## InGaB2N4 (space group P3m1)
DFT (PBE) results
average electron effective mass: 0.30 m_0

## Pb2SSe (space group P21/m), [001] axis strained by +2.4%, remaining dimensions unchanged
DFT (PBE) results
remark: doubtful
average electron effective mass: 0.15 m_0

## Al5P2As3 (space group R3m)
WC results
average electron effective mass: 0.32 m_0

## InGaSSe (space group P3m1), biaxial ε∥ = +1.5%, (0001) plane
DFT-LDA results
remark: doubtful: the gap is so narrow that the bands may be inverted
average electron effective mass: 0.07 m_0

## Sr2HfSnO6 (space group P4/m)
DFT-LDA results
remark: doubtful
average electron effective mass: 0.47 m_0

## Li2PNbS6 (space group R3), +1% uniaxial strain parallel to [1-100]
optB88-vdW results
average electron effective mass: 1.36 m_0

## ScSn2TaO6 (space group Pmm2)
DFT (PBE) results
average electron effective mass: 0.37 m_0

## Be3Zn3S4Se2 (space group Cm), [001] axis strained by +1%, remaining dimensions unchanged
DFT (PBE) results
average electron effective mass: 0.22 m_0